DFT results

With PBE0-D3(BJ)//ωB97X-D3(BJ), we obtain for gaseous TiCp(OMe) (name: (cyclopentadienyl)(methoxo)titanium) (remark: not checked against measurements) a vertical ionization energy of 6.05 eV and an adiabatic ionization energy of 5.94 eV.

Calculations on gaseous GeF4(NH3) (name: amminetetrafluorogermanium) with B2GP-PLYP-D3(BJ)//ωB97X-D3(BJ) (remark: not checked against measurements) yield a vertical ionization energy of 13.37 eV, an adiabatic ionization energy (the cation is in loosely held pieces) of 10.33 eV, an adiabatic electron affinity (the anion is in loosely held pieces) of 0.94 eV and an anion vertical detachment energy (the anion is in loosely held pieces) of 3.94 eV.

With B2GP-PLYP-D3(BJ)//ωB97X-D3(BJ), we obtain for gaseous Si(GeH3)F3 (name: trifluoro(germyl)silane) a vertical ionization energy of 11.61 eV.

Calculations on gaseous Hf(OH) (name: hydroxohafnium) with PBE0-D3(BJ)//ωB97X-D3(BJ) (remark: not checked against measurements) yield a vertical ionization energy of 6.55 eV and an adiabatic ionization energy of 6.43 eV.

Calculations on gaseous EtCHO (name: propanal) with PBE0-D3(BJ)//ωB97X-D3(BJ) yield a vertical ionization energy of 9.86 eV and an adiabatic ionization energy of 9.71 eV.

Calculations on gaseous PH(NHMe)2 (name: bis(methylamino)phosphine) with ωB97M-V//ωB97X-D3(BJ) (remark: not checked against measurements) yield a vertical ionization energy of 8.71 eV and an adiabatic ionization energy of 7.69 eV.

With PBE0-D3(BJ)//ωB97X-D3(BJ), we obtain for gaseous C6F14 (name: perfluorohexane) a vertical ionization energy of 11.95 eV and an adiabatic ionization energy of 11.29 eV.

With PBE0-D3(BJ)//ωB97X-D3(BJ), we obtain for gaseous GeBr2I2 (name: dibromodiiodogermane) a vertical ionization energy of 9.43 eV.